According to r2SCAN+rVV10, a 2-atom In cluster on Pt(111) (lowest flat-lying form) (remark: the program warned about an electronic state) has a shortest In-In distance in the cluster of 3.54 angstrom, a shortest interatomic distance to Pt in the surface of 2.71 angstrom, a Σq_Bader over the cluster atoms of 1.21 e, a Σm_Hirshfeld over the cluster atoms (spin only) of 0.0 μB and a metal–support adhesion energy of the whole cluster, with the free cluster held in its adsorbed shape (positive if bound) of 7.05 eV.